Simulation summary

PBE gives trigonal HfSi3C2Ge2 (space group P3m1) an electronic DOS in a window of about ±0.2 eV centered on the Fermi energy of 0.288 states/eV per atom.